We ran r2SCAN meta-GGA on CrSe2Sn in P1, no. 1 and found that its distance to the next valence band of its spin is 0.20 eV. We ran r2SCAN+U on Co2As2O7 in Cm and found that its distance to the next valence band of its spin is 0.00 eV. We ran r2SCAN+U on GaO6V2 in P42nm, no. 102 and found that its distance to the next valence band of its spin is 0.00 eV. We ran r2SCAN+U+rVV10 on cubic perovskite thallium manganese chloride in Pm-3m, no. 221 and found that its distance to the next valence band of its spin is 0.00 eV. When Tl2MnBr4Cl2 in I4/mmm is calculated with r2SCAN+U+rVV10, the distance to the next valence band of its spin is 0.07 eV. When Cu2FeAsO6 in P1 is calculated with r2SCAN+U, the distance to the next valence band of its spin is 0.14 eV. When Mo2O15P4 in P21/c, no. 14 is calculated with r2SCAN+U, the distance to the next valence band of its spin is 0.00 eV. When Ac2CeO6Rb3 in C2/m, no. 12 is calculated with r2SCAN+U, the distance to the next valence band of its spin is 2.63 eV and the distance to the valence top of the other spin is 2.64 eV. When GaNd3NiSe7 in P63, no. 173 is calculated with r2SCAN meta-GGA, the distance to the next valence band of its spin is 0.00 eV. When NiO4ScZn in C2/c, no. 15 is calculated with r2SCAN+U, the distance to the next valence band of its spin is 0.50 eV. When silver ferrite in C2/c, no. 15 is calculated with r2SCAN+U, the distance to the next valence band of its spin is 0.31 eV. We ran r2SCAN meta-GGA on BaFeNd2S5 in I4/mcm, no. 140 and found that its distance to the next valence band of its spin is 0.04 eV.